First-principles data

TASK run on Mg_Ga defect near the interface between amorphous Al2O3 and the amorphous InGa3Zn2O8 beneath it, 2.3 Å deep in a-InGa3Zn2O8, measured from interface 1 (remark: one site in one model; the glass itself may hold the carrier; the same calculation in HSE06 missed its lab check) finished: defect level (0/-1) above EV of a-InGa3Zn2O8 = 0.00 eV
r2SCAN run on a Ga vacancy near the interface of amorphous HfO2 on amorphous InGa3Zn2O8, 3.0 Å into the amorphous InGa3Zn2O8 from interface 1 (remark: one site in one model; one charge is only metastable; the glass itself may hold the carrier; the defect moves or rebonds away from this site; includes a wider rearrangement of the stack; the same calculation in HSE06 missed its lab check) finished: defect level (+1/0) above EV of a-InGa3Zn2O8 = -0.26 eV